First-principles data

At the GAM level, Ru6Cu2IrCo6 in Cm, monoclinic (remark: not the ground state; doubtful: it includes the strain energy of another functional's geometry) shows an E_f of 0.28 eV per atom.
According to DFT-r2SCAN, GdYCuO4 in Cmcm, orthorhombic has an E_f of -2.91 eV per atom.
According to PET-OMAD-S (machine-learned potential), wurtz-stannite Ag2CdGeS4 has an E_f of -0.35 eV per atom.
According to PET-OMat-S (machine-learned potential), Ca2LaAu2 in P4/mbm, tetragonal has an E_f of -0.67 eV per atom.